Simulation summary

[r²SCAN with hybrid band edges] Hf0.9Mg0.1O1.63N0.18 deposited on 4H-SiC (remark: a learned potential made the glass; this method failed a lab check: barrier for electrons): conduction-band offset ΔEc (Hf0.9Mg0.1O1.63N0.18 relative to 4H-SiC) = 0.69 eV
[r2SCAN] TaC contact on Cd2SeTe(001): energy per unit interface area = 1.02 J/m^2